formula, method, remark, energy of reaction with all species adsorbed separately [eV]
decomposition of adsorbed CHCHCC to adsorbed C2H2 and adsorbed C2 on the Mo(321) surface, optB88-vdW//rev-vdW-DF2, not checked against measurements, -0.56
decomposition of surface-bound Zn(C2H5)F to surface-bound Zn(C2H5) and fluorine adatom on Ru(0001), RPBE//rev-vdW-DF2, this method puts whole depositions too far uphill, -0.21